First-principles data

O vacancy in the vicinity of the a-InGaZnO4/a-Al2O3 interface, d = 5.1 Å from interface 1 into a-Al2O3, local coordination 4 × Al
functional: HSE06
remark: one site in one model; this method missed its lab check
A_iso(27Al) of the atom with the highest spin population, q = +1: 531.7 MHz

O vacancy in the vicinity of the a-Al2O3/a-HfO2 interface, d = 3.1 Å from interface 2 into a-Al2O3, local coordination 3 × Al
functional: HSE06
remark: one site in one model; this method missed its lab check
A_iso(27Al) of the atom with the highest spin population, q = +1: 525.4 MHz